Simulation summary

At the LAK on r2SCAN geometries level, an O atom (bonded to 4 In at 2.09 to 2.42 Å) in amorphous In-Zn oxide (In:Zn = 5:1) (defect-free, quenched sample 4) (remark: such values missed their lab check; a learned potential made the glass; the sign means little, as η is near 1) shows a ¹⁷O NMR quadrupolar coupling parameter C_Q of 2.66 MHz.
At the r2SCAN-D4/SMD//B3LYP-D4 level, Si-H bond cleavage in Si(SiH3)3-H (Si cluster model) by aqueous F⁻ (no extra explicit waters, [etchant] = 1 mol/L, by an associative mechanism) (remark: this method missed its lab check; no saddle was found, so a constrained structure stands in for it; in ωB97M-V/SMD it lies below a neighboring minimum, so is no barrier from that side; with so few waters the separated reactants lie too high, so the etchant seems too reactive) shows a Gibbs energy of the Si–H cleavage transition state (TS2) at 25 °C measured from the reactants at infinite separation of 64.9 kJ/mol.
According to RPBE ΔSCF on r2SCAN+rVV10 geometries, a C atom (bonded to H, 2 C and Hf, and to Rh of the surface) of intact adsorbed HfCp(NMe2)3 on bare Rh(111) slab (adsorbate coverage of 1.01 per nm²) (remark: not checked against measurements; partly dissociated, with a bond stretched by over 18%) has a core-level C 1s binding-energy shift (relative to C bonded to H, 2 C and Hf in gaseous HfCp(NMe2)3, after adding the adsorbate-free surface's work function) of -0.30 eV.
According to RPBE//rev-vdW-DF2, the reaction cyclo[CH(CH2CH3)CH2CH2CH2CH2]* → cyclo[C(CH2CH3)CH2CH2CH2CH2]* + H* on Al/Ru-terminated RuAl(110) (remark: the reactant is unbound in this method, so this means little) has an Ea from the adsorbed reactant of 1.24 eV.
At the HISS level, interstitially incorporated O close to where an amorphous Al2O3 film meets bixbyite-phase In2O3(001) (0.0 Å into the amorphous Al2O3 from interface 2, bonded to 2 Al + 1 O at charge +2, bonded to 4 In at charge -2) (remark: one site in one model; one charge is only metastable; its depth differs with its charge; the same calculation in HSE06 missed its lab check) shows a thermodynamic charge transition level ε(0/-1) above the valence-band maximum of bixbyite In2O3 of 3.72 eV.
According to DFT (r2SCAN), diffusion of the pair of substitutional S and a vacancy on Si sites along the (131) twin boundary in C54 TiSi2 (a < b < c) (remark: not checked against measurements) has an E_segr vs the same defect in bulk TiSi2 (<0 = bound) of -1.51 eV.
According to r2SCAN+rVV10, the reaction O-HfCl3* + H2O → O-HfCl2(OH)* + HCl (co-reactant's ligand exchange; following O-H* + HfCl4 → O-HfCl3* + HCl; the grafted Hf is bonded to one O and one OH of the surface) on amorphous InGaZnO4 with a surface OH concentration of 6.9 per nm² (1.16 nm² slab cell) (remark: one patch of a glass that a learned potential made; other bonds change too; the reference surface relaxed to a lower form) has a zero-point correction to E_ads before reaction of 0.12 eV and a ΔZPE of reaction (separated reactants → separated products) of -0.03 eV.
According to DFT (r2SCAN), Si on Ga's site with added H near the interface of Si3N4 on the polar faces of GaN (0.8 Å deep in GaN, interface 1, Ga-face (0001) GaN/Si3N4) (remark: one site in one model; its depth differs with its charge; the same calculation in HSE06 missed its lab check) has an ε(+2/0) − E_VBM, GaN of 2.10 eV.
According to r2SCAN-D4//ωB97X-D3(BJ), a ligand-transfer intermediate in the gas-phase reaction MoO2I2 + TiCl4 → MoO2ClI + TiCl3I (S = 0, new bonds formed and old bonds not yet broken) (remark: not checked against measurements) has an enthalpy relative to the separated reactants at 298 K of 38.7 kJ/mol.
According to DFT (r2SCAN), Ga-site-doped GaAs (F-43m) with 6.9×10²⁰ Hg atoms per cm³ (3.12% of that sublattice) (host at its undoped r2SCAN lattice constants, with an ordered array of neutral impurities) (remark: the same calculation in HSE06 missed its lab check) has a rigid-band optical mass change on switching on spin-orbit coupling (undoped host at the same hole concentration) of 23 %.
At the RPBE at r2SCAN's lattice level, Hf on Zr's site next to N on O's site in monoclinic ZrO2 (space group P21/c) (charge +4, at a 3-fold site of O, C1 symmetry) shows an average N–O bond length over 2 bonds to the defect N of 1.371 Å.
At the DFT (r2SCAN) level, the aluminum vacancy in the arsenic core of the 90° Shockley partial in AlAs (aluminium arsenide) (space group #216) (Burgers vector 1/6⟨112⟩, line along ⟨110⟩, glide plane (111), core structure: glide set, with the double-period reconstruction, one defect per 16.1 Å of line) shows a distance of the lowest-energy site from the dislocation core centre, charge state -3 of 0.8 Å and a ΔV/V (Voronoi) of its most favorable site in the clean core (q = -3) of 2.6 %.
According to DD-PBE0, V_O in a-In-Zn-O (In:Zn = 2:1) (EF − E_CBM = 0, Δμ = 0 with respect to ½O2) (remark: a learned potential made the glass; not checked against measurements) has a standard deviation of the formation energy over sites, charge state +2 of 0.43 eV.
According to PBEsol on r2SCAN+rVV10 geometries, the short-circuited Pt(111)/Pca2_1-Hf0.5Zr0.5O2(001)/Pt(111) heterostructure (8 cation planes in the ordered alloy film, lattice mismatch taken up by straining the fcc platinum, sharp-interface monodomain model, polarization relative to the cubic fluorite parent) (remark: the same calculation in HSE06 missed its lab check; the electrode is strained by up to 5.7%; an electrode reconstructed) has a hole SBH at the interface on the head side of the polarization vector of 1.28 eV.
According to HSE06 ΔSCF on r2SCAN geometries, an O atom (neighbours Ga at 1.96 Å (which has 5 O), In at 2.19 Å (6 O), In at 2.19 Å (5 O), In at 2.32 Å (7 O); 3.99 Å from the defect) at an O vacancy with one H 2.6 Å away (charge -1; as H on metal; the missing O was bonded to 3 In and 1 Zn; the metals nearest to the vacant site are Ga at 1.7 Å, In at 1.7 Å, In at 2.5 Å, In at 2.9 Å and Zn at 3.2 Å) in amorphous indium gallium zinc oxide with an atomic ratio of In:Ga:Zn = 4:1:1 (remark: not checked against measurements; a learned potential made the glass; metals trap two of the electrons, and in HSE06 such forms are almost never as stable as charge +1; without the cell's charged background, about 0.2 eV higher per unit of positive charge) has an O 1s chemical shift in binding energy, referenced to the average of all O sites in the defect-free film of -0.44 eV.
According to BEEF-vdW on rev-vdW-DF2 geometries, an ordered monolayer of the phosphonic acid C8H19O3P (R-PO(OH)2 → RPO3* + H2, R = octyl) on adsorbate-free Al(111) surface (Γ = 4.84 molecules nm⁻², 1/cell) (remark: this kind of calculation missed its lab check; such changes were mostly too negative; a thicker slab binds a little more weakly; the molecules pull a cation off the surface, and may etch it) has a coating-induced work function change of -1.75 eV.
At the HSE06-D3(BJ)//r2SCAN+rVV10 level, the reaction InCl3(g) → InCl2* + Cl* (dissociative adsorption; the two halves go to neighbouring atoms of two dimers in one row) at whichever two nearby dimer atoms give the lowest path (bare Ge and bare Ge) on clean (001) surface of germanium with 2×1 periodicity (2.56 nm² slab cell) (remark: r2SCAN+rVV10 missed its lab check on barriers; a lower path may exist; a state with two lone dangling bonds may have a lower, spin-polarized form; other bonds change too; the saddle may be that of another motion) shows a reverse reaction barrier of 0.50 eV.
According to RPBE on r2SCAN geometries, In on N's site in Ta4N5 (space group I4/m) (the lowest of the inequivalent sites, rich limits set by the pure elements or spontaneous vacancies, ignoring other compounds) (remark: not checked against measurements) has an In impurity formation energy in the Ta-rich limit, referenced to bulk In of 4.22 eV and an In impurity formation energy in the N-rich limit, referenced to bulk In of 5.64 eV.
According to hybrid DFT (HSE06), a complex of a substitutional Sb impurity at the Si site and a vacant Si site in zinc-blende carborundum (most stable configuration on the diffusion path) (remark: not checked against measurements) has a lowest diagonal component of the elastic dipole tensor in its principal axes, for charge state +1 and a Fermi level at the valence band edge (positive if it swells the crystal) of -21.8 eV, a P2 (principal elastic dipole components ordered P1 ≤ P2 ≤ P3, positive = expansive), q = +1, EF = E_VBM of -0.3 eV and an elastic dipole tensor, max. principal value (q = +1, EF at VBM, > 0 for expansion) of 13.3 eV.
At the DFT (r2SCAN) level, an In atom (bonded to 5 O; to 6 O without the defect; 2.77 Å from the defect) at interstitial H (charge -1; as a hydroxyl; nearest metals In at 2.6 Å, In at 2.7 Å, In at 2.7 Å, In at 2.8 Å and In at 2.9 Å) in glassy In2O3 (remark: not checked against measurements; a learned potential made the glass; it may ionize in a larger cell; metals trap two of the electrons, and in HSE06 such forms are almost never as stable as charge +1; includes a lasting rearrangement of the glass; without the cell's charged background, about 0.2 eV higher per unit of positive charge; with the core hole its sign may differ) shows an initial-state In 1s binding energy relative to the average for indium in the defect-free film of 0.05 eV and an In 1s binding energy shift without final-state effects, relative to the same atom in the absence of the defect of -0.02 eV.
At the ωB97X-D3(BJ) level, the gas-phase W(CH3)2F4···Al(CH3)3 adduct formed prior to ligand exchange to W(CH3)3F3 and Al(CH3)2F (multiplicity: singlet) shows a W-F internuclear distance for the bond broken in going from reactants to products of 2.00 Å, a W-F Mayer bond order (bond broken by the reaction) of 0.59, an Al-C internuclear distance for the bond broken in going from reactants to products of 1.98 Å, an Al-C Mayer bond order (bond broken by the reaction) of 1.01, a W-C bond distance (bond that forms during the reaction) of 3.90 Å and a MBO of the W–C bond that forms in the reaction of 0.04.
At the DFT (r2SCAN) level, a non-bridging O with a dangling bond, bonded to one Si, near the SiO2/Si(001) interface of model 3 (5.3 Å into the amorphous SiO2 from interface 1, total charge 0, reaction: O-H + H′2 → O-H′ + HH′) (remark: one path at one site in one model; the products have a lower arrangement; the same calculation in HSE06 missed its lab check) shows a ΔE of the final state (reference: passivated site alone at q = 0 and free H2) of 0.06 eV.
According to ωB97X-D3(BJ), the pre-reaction complex for the gas-phase abstraction reaction Nb(CH3O)5 + Cl → Nb(CH3O)4(HCHO) + HCl (in the doublet electronic state) has a ΔS(298 K, 1 bar) relative to separated reactants of -114.4 J/(mol K), a Nb–Cl bond length (additional bond between the reactants) of 2.48 Å, a bond order (Mayer) of the additional Nb···Cl bonding interaction between the reactants of 0.77, an O–Cl bond length (additional bond between the reactants) of 2.61 Å, a bond order (Mayer) of the additional O···Cl bonding interaction between the reactants of 0.15 and a sum of Hirshfeld charges on the atoms of the first reactant of 0.26 e.
At the DFT (r2SCAN) level, an O atom (bonded to 3 Ga; 3.38 Å from the defect) at interstitial H (charge -1; as a hydroxyl; nearest metals Ga at 2.4 Å, In at 2.7 Å, In at 2.8 Å, Ga at 2.8 Å and In at 3.0 Å) in amorphous oxide of In and Ga in the atomic ratio 2:1 (remark: such values missed their lab check; a learned potential made the glass; it may ionize in a larger cell; metals trap two of the electrons, and in HSE06 such forms are almost never as stable as charge +1) shows a ¹⁷O NMR quadrupolar coupling parameter C_Q of 5.36 MHz and a η (EFG) of 0.35.
According to LAK on r2SCAN geometries, an O atom (bonded to 4 In; 3.05 Å from the defect) at an O vacancy with one H 2.3 Å away (charge -1; as H on metal; the missing O was bonded to 3 In; the metals nearest to the vacant site are In at 1.3 Å, In at 2.0 Å, In at 2.5 Å, In at 3.7 Å and In at 3.8 Å) in amorphous oxide of In and Ga in the atomic ratio 3:1 (remark: such values missed their lab check; a learned potential made the glass; the structure isn't a minimum in HSE06; it may ionize in a larger cell; metals trap two of the electrons, and in HSE06 such forms are almost never as stable as charge +1) has a ¹⁷O NMR quadrupolar coupling parameter C_Q of 2.56 MHz.
At the optB86b-vdW on r2SCAN geometries level, Hf impurity in TiB2 (titanium diboride) (space group #191) (Δμi ≤ 0 and vacancy E_f ≥ 0 as the only bounds on the rich limits, no limits from other compounds) (remark: the same calculation in r2SCAN missed its lab check; may not be converged with the cell's size; this route is in doubt) shows an equilibrium activation energy for diffusion by the Ti vacancy mechanism, relative to its most stable site (Ti-rich limit) of 11.72 eV and an equilibrium activation energy for diffusion by the Ti vacancy mechanism, relative to its most stable site (B-rich limit) of 8.43 eV.
According to r2SCAN+rVV10, the band of the O-H stretch of hydrogen-bonded OH bonded to Si (the lower in wavenumber of 2 such; one mode per cell) at the reacting site after the step O-H* + Hf(NMe2)4 → O-Hf(NMe2)3* + HNMe2 on β-Si3N4(0001) with surface densities of 6.0 nm⁻² for OH and 6.0 nm⁻² for NH (lateral cell size 1.5 nm²) (remark: such values missed their lab check in r2SCAN+rVV10; the product may have lower forms) has a harmonic frequency ω of 3471 cm⁻¹ and a harmonic frequency of the deuterated isotopologue (D replacing H) of 2526 cm⁻¹.
According to hybrid DFT (HSE06), a complex of a substitutional S impurity at the N site and a substitutional Zr impurity at the Al site in AlN (aluminium nitride) (charge +1, spin 1/2, about Cs symmetry, nucleus: Al with 4 N at 1.86 to 1.96 Å, 2.84 Å from the atom with the most spin) has a ²⁷Al nuclear quadrupole coupling constant (NQCC) of -5.51 MHz, a quadrupole asymmetry parameter of 0.82, a local spin population from Voronoi analysis of 0.018 electrons, a s-orbital spin population in the atom's PAW sphere of 0.002 electrons, an atomic p spin population ρp (PAW sphere) of -0.001 electrons and an atomic d spin population ρd (PAW sphere) of 0.006 electrons.
At the HSE06 ΔSCF on r2SCAN geometries level, the metal atom (of those within 4 Å) whose 1s level changes most at interstitial H (charge +1) in amorphous Ga-Zn oxide (Ga:Zn = 1:1) (remark: not checked against measurements; a learned potential made the glass; without the cell's charged background, about 0.2 eV higher per unit of positive charge; some sites include a lasting rearrangement of the glass) shows a Zn 2p BE shift vs. the defect-free film's Zn mean (lowest of 14 Zn sites) of -0.21 eV and an Eb(Zn 2p, highest of 14 Zn sites) − Eb(Zn 2p, defect-free film mean) of 0.94 eV.
According to r2SCAN with semicore states, an O atom (bonded to 3 Ga at 1.83 to 1.91 Å) (the higher in coupling of 2 such) in amorphous oxide of In and Ga in the atomic ratio 1:5 (defect-free, melt-quenched sample 7) (remark: such values missed their lab check; a learned potential made the glass) has a ¹⁷O NMR quadrupolar coupling parameter C_Q of 5.22 MHz.
According to B3LYP-D4/C-PCM, the second intermediate in the aqueous cleavage of the Ti-O bond of Ti(OH)3-OTi(OH)3 (a cluster model of TiO2) by HF2⁻ with NH4⁺ (3 further explicit waters, etchant at 1 mol/L, its parts already together, a path on which the metal first binds the new group; at this point: with the bond whole and a new group other than water on the metal) has a Ti–O distance to the leaving group of 1.757 Å.
According to hybrid DFT (HSE06), a Si atom (bonded to 1 N at 1.82 Å and 2 Si at 2.36 to 2.45 Å; 3.2 Å from the defect's centre; 1.0 Å into the Si from the interface) at an N vacancy with added H (charge 0; 0.3 Å into the amorphous Si3N4 from the interface) in a stack of Si3N4 on Si(001) (remark: one small model of the interface; atoms move off their sites) has a ground-state intrinsic atomic orbital charge q_IAO of Si of 0.37 e.